Simulation summary

formula; case; method; remark; result
the first intermediate in the aqueous cleavage of the Ge-Ge bond of GeH2F-GeH3 (a cluster model of germanium) by water; "3 further explicit waters, in pure water, associative path; at this point: adduct"; ωB97M-V/SMD//B3LYP-D4; -; "WBI(Ge–Ge_leaving) 0.96; intrinsic atomic orbital partial charge on the central germanium atom 0.73 e; IAO partial charge of the leaving germanium atom 0.24 e; Wiberg bond order of the new Ge–O bond 0.41"
vacant O site in amorphous Ga–Zn oxide (Ga:Zn = 2:1); simulation cell of 168 atoms, sample ID 1; r²SCAN + transition-state theory; "a learned potential made the glass; not checked against measurements"; "log10 D_eff [cm²/s] (T = 100 °C, EF = CBM, trapping at q = 0) -27.1; log10 D_eff [cm²/s] (T = 200 °C, EF = CBM, trapping at q = 0) -21.7; log10 D_eff [cm²/s] (T = 300 °C, EF = CBM, trapping at q = 0) -18.2; log10 D_eff [cm²/s] (T = 400 °C, EF = CBM, trapping at q = 0) -15.7"
Al(CH3)2Br_ad → Al(CH3)2_ad + Br_ad on Al-terminated γ-TiAl (110); -; r²SCAN+rVV10//rev-vdW-DF2; "this method puts whole depositions too far uphill; the slab's lower magnetic state isn't used"; reaction energy with each species adsorbed separately 0.41 eV
amorphous In-Ga-Zn oxide (In:Ga:Zn = 4:2:3); O atom (neighbours Ga at 1.85 Å (which has 4 O), Zn at 1.91 Å (4 O), In at 2.14 Å (5 O)), defect-free, quenched sample 3, 1 eV broadening, energy scale calibrated to ZnO's measured peak; r²SCAN with half a core hole; "such values missed their lab check; a learned potential made the glass"; "O K-edge XANES onset energy at σ = 0.25 Mb 532.07 eV; center of mass of the O K-edge XAS spectrum between 528 and 548 eV 538.84 eV; X-ray absorption peak energy Ep (O K edge, 1st of 3 peaks) 534.3 eV; absorption peak position E_peak at the O K edge (peak 2 of 3) 538.7 eV; hν at O K-edge XAS peak 3 of 3 540.2 eV"
the gas-phase dissociative electron attachment e⁻ + Mo(NtBu)(OH) → Mo(OH) + NtBu⁻; -; PBE0-D3(BJ)//ωB97X-D3(BJ); not checked against measurements; thermodynamic threshold energy at 0 K 4.50 eV
one Ir atom on free-standing monolayer 1H-MoTe2 with two Te vacancies, one in each face and as close as they can be; -; HSE06+rVV10 on r²SCAN+rVV10 geometries; "not checked against measurements; leaving the opening costs more"; through-sheet diffusion barrier from where the atom lands 0.12 eV
cation-codoped polar orthorhombic Hf0.5Zr0.5O2 containing Ga (12.5% of cation sites) and Ta (12.5% of cation sites); zero external stress, random alloy modelled by one Hf12Zr12Ga4Ta4O64 SQS; r²SCAN+rVV10; -; "average Bader charge of Ga 2.02 e; average Bader charge of Hf 2.73 e; average Bader charge of Zr 2.69 e; average Bader charge of Ta 3.04 e; average Bader charge of O -1.33 e"
MoOCl2 adsorbed on Mo/Si-terminated tetragonal MoSi2(110); -; detailed balance with unit sticking on rev-vdW-DF2; this method missed its lab check on binding energies; "lg(k_des/s⁻¹) at T = 200 °C -28.4; lg(k_des/s⁻¹) at T = 300 °C -20.0; lg(k_des/s⁻¹) at T = 400 °C -14.2"
InGaZnO4 with an amorphous structure; O atom (bonded to 1 In and 2 Ga at 1.83 to 2.10 Å), undefected host, quenched structure no. 4; LAK on r²SCAN geometries; "such values missed their lab check; a learned potential made the glass"; ¹⁷O C_Q 4.35 MHz
HCl/Ru(10-10), clean surface; coverage 1.09 per nm², reacted: split into Cl (on Ru) and H (on Ru), 1 Cl-H bond opened; r²SCAN+rVV10; -; change in nonlocal dispersion energy on adsorption -0.21 eV
gas-phase dissociative electron attachment e⁻ + BMe2F → BMeF⁻ + CH3; -; PBE0-D3(BJ)//ωB97X-D3(BJ); not checked against measurements; thermodynamic threshold energy at 0 K 4.21 eV
α-cristobalite SiO2(101) surface with a single-silanol density of 4.9 nm⁻²; "reaction O-SiMe2(NMe2)* + O3 → O-SiMe2(NMeCH2-OOOH)* (oxidant's insertion; following O-H* + SiMe2(NMe2)2 → O-SiMe2(NMe2)* + HNMe2; the grafted Si is bonded to one O of the surface), surface cell area 1.63 nm²"; r²SCAN+rVV10; not checked against measurements; "overall reaction energy, from the separated reactants to the product -2.11 eV; reaction energy relative to the separated reactants, product at the best site found -2.51 eV"
orthorhombic (Pca2_1) Hf0.5Zr0.5O2(111) ferroelectric capacitor with Ru(0001) electrodes at zero bias; 6 cation planes thick, ordered alloy, hcp Ru strained to fit the film, abrupt single-domain model, polarization counted from cubic fluorite, with 1/2 F added for each outermost cation at its top interface, polarized away from the top interface, planes counted from the interface that the polarization points away from; r²SCAN+rVV10; not checked against measurements; "cation–anion polar displacement along the film normal in cation plane 1 0.44 Å; cation–anion polar displacement along the film normal in cation plane 2 0.18 Å; cation–anion polar displacement along the film normal in cation plane 3 0.18 Å; cation–anion polar displacement along the film normal in cation plane 4 0.18 Å; cation–anion polar displacement along the film normal in cation plane 5 0.18 Å; cation–anion polar displacement along the film normal in cation plane 6 0.23 Å"
gaseous tris(dimethylamino)(methyl)silane (SiMe(NMe2)3); C atom (bonded to 3 H and Si), isolated molecule; RPBE ΔSCF on r²SCAN+rVV10 geometries; -; "carbon 1s ionisation energy referred to the vacuum level and calibrated against one measured line 289.47 eV; C 1s XPS peak shift in binding energy, referenced to C with 4 bonded H neighbours in CH4 vapour -1.37 eV"
the reaction Ir(acac)(CO)2(g) + 1/2 BH3(g) → Ir(s) + 1/2 BH2OC(CH3)(CHC(CH3)(O))(g) + 2 CHCOH(g) + 1/2 CO2(g); acac: acetylacetonate; RPBE//rev-vdW-DF2; this method missed its lab check, putting depositions too far uphill; "ΔE_elec of reaction 4.23 eV; reaction Gibbs energy at 200 °C with all gaseous species at partial pressures of 1 bar 2.93 eV; reaction Gibbs energy at 300 °C with all gaseous species at partial pressures of 1 bar 2.68 eV; reaction Gibbs energy at 400 °C with all gaseous species at partial pressures of 1 bar 2.43 eV"
In2 cluster on Co(0001); lowest-energy geometry found, no chemical reaction with the support; RPBE; the same calculation in r2SCAN+rVV10 missed its lab check; "Eb = [n E_adatom/slab − E_cluster/slab − (n − 1) E_slab]/n 0.01 eV; ΔE for detaching one adatom to infinite separation on the surface 0.03 eV; cluster binding energy per atom with respect to atoms in vacuum (> 0 if bound) 2.43 eV"